Mo₄TaW₃ [Immm] was studied in r²SCAN, where its mean ε2 over 800–2500 nm (interband only, no Drude term) equals 30. Ge₂Hf₂Ni₄ScSi₂ [Immm] was studied in r²SCAN, where its mean ε2 over 800–2500 nm (interband only, no Drude term) equals 22. Al₄Ca₂SnZn₃ [P-4m2] was studied in r²SCAN, where its mean ε2 over 800–2500 nm (interband only, no Drude term) equals 24. Within r²SCAN, Mg2Pd2Au [Cmc21] is found to have a mean ε2 over 800–2500 nm (interband only, no Drude term) of 44. Within r²SCAN, Ge₃SiY₄ [Pmm2] is found to have a mean ε2 over 800–2500 nm (interband only, no Drude term) of 17. Within r²SCAN+rVV10, Te₄Zr₃ [P6₃/m] is found to have a mean ε2 over 800–2500 nm (interband only, no Drude term) of 24. Within r²SCAN, Al₄AuGe₂Sc [R-3m] is found to have a mean ε2 over 800–2500 nm (interband only, no Drude term) of 14. Within r²SCAN, AuBa₆RhSr₂ [Fm-3m] is found to have a mean ε2 over 800–2500 nm (interband only, no Drude term) of 25. Ti2TaSn [Cmcm] was studied in r²SCAN, where its mean ε2 over 800–2500 nm (interband only, no Drude term) equals 38. Within r²SCAN, AgAl₄Si₃Sr₂ [P-4m2] is found to have a mean ε2 over 800–2500 nm (interband only, no Drude term) of 27. Nb₅Ni₄P₄ [I4/m] was studied in r²SCAN, where its mean ε2 over 800–2500 nm (interband only, no Drude term) equals 42. Within r²SCAN, Ge₄La₂PtRh [Amm2] is found to have a mean ε2 over 800–2500 nm (interband only, no Drude term) of 25. Al₄Cr₂Sc [I4/mmm] was studied in r²SCAN, where its mean ε2 over 800–2500 nm (interband only, no Drude term) equals 22. InN₂SnZr₄ [P-6m2] was studied in r²SCAN, where its mean ε2 over 800–2500 nm (interband only, no Drude term) equals 34. Within r²SCAN+rVV10, La4BiSe2S [Imma] is found to have a mean ε2 over 800–2500 nm (interband only, no Drude term) of 13. As₂Rh₃ [P2₁/m] was studied in r²SCAN, where its mean ε2 over 800–2500 nm (interband only, no Drude term) equals 27. Within r²SCAN, ScTi5 [P-62m] is found to have a mean ε2 over 800–2500 nm (interband only, no Drude term) of 38. Within r²SCAN, Ag₄ScY [Cmmm] is found to have a mean ε2 over 800–2500 nm (interband only, no Drude term) of 16. Ge₄Ir₂Sr₃ [C2/m] was studied in r²SCAN, where its mean ε2 over 800–2500 nm (interband only, no Drude term) equals 22. Al₁₀LaRu₂ [Cmcm] was studied in r²SCAN, where its mean ε2 over 800–2500 nm (interband only, no Drude term) equals 30. As₂BaPd₂Pt [I4/mmm] was studied in r²SCAN, where its mean ε2 over 800–2500 nm (interband only, no Drude term) equals 12. Within r²SCAN, GaLa₂Rh₂ [Immm] is found to have a mean ε2 over 800–2500 nm (interband only, no Drude term) of 33. RuSi₃Th [I4mm] was studied in r²SCAN, where its mean ε2 over 800–2500 nm (interband only, no Drude term) equals 24. As₂ScZr [P4/mmm] was studied in r²SCAN, where its mean ε2 over 800–2500 nm (interband only, no Drude term) equals 8.0. Within r²SCAN, CMnPdSc₂ [P4/mmm] is found to have a mean ε2 over 800–2500 nm (interband only, no Drude term) of 26. IrLa₅Sn₂ [Pbam] was studied in r²SCAN, where its mean ε2 over 800–2500 nm (interband only, no Drude term) equals 28. Within r²SCAN, La₂NiPt₃Si₄ [P-4m2] is found to have a mean ε2 over 800–2500 nm (interband only, no Drude term) of 31. CaCuGe [Pnma] was studied in r²SCAN, where its mean ε2 over 800–2500 nm (interband only, no Drude term) equals 19. La₂OSnY [P4/mmm] was studied in r²SCAN, where its mean ε2 over 800–2500 nm (interband only, no Drude term) equals 29. BTeTi₃ [P2₁/m] was studied in r²SCAN, where its mean ε2 over 800–2500 nm (interband only, no Drude term) equals 33. Ba3AlGe3 [Imm2] was studied in r²SCAN, where its mean ε2 over 800–2500 nm (interband only, no Drude term) equals 13. Sr2In3Ge [Cm] was studied in r²SCAN, where its mean ε2 over 800–2500 nm (interband only, no Drude term) equals 27.